DFT results

initially clean β-Si3N4(10-10) surface after adsorption of 2.3 HBr molecules per nm², 1.32 nm² supercell
functional: r2SCAN+rVV10
remark: a rebuilt layer, which a real surface needn't reach; from a provisional projection
initial mean ICOHP of intact N–Si backbonds, surface N later bonded to 1 added H: -10.63 eV
bond-averaged ICOHP for intact back bonds from surface N with 1 added H to neighboring Si, after modification: -8.63 eV